Task: estimate the r2SCAN result for AlGa3IrCa [Pmma, #51].
Answer: optical absorption per unit volume of a small spherical particle in water between 400 and 700 nm 9.6 μm²/μm³ and optical absorption per unit volume of a small spherical particle in water between 700 and 1350 nm 4.8 μm²/μm³